At the r2SCAN+rVV10 level, the reaction Si2Cl6 → Si(SiCl3)Cl2* + Cl* on bare Cu(111) (0.88 nm² cell) shows a net Bader charge of the reacting Cu atom at the TS of -0.10 e, a net Bader charge of the reacting Si atom at the TS of 1.95 e and a net Bader charge of the reacting Cl atom at the TS of -0.72 e.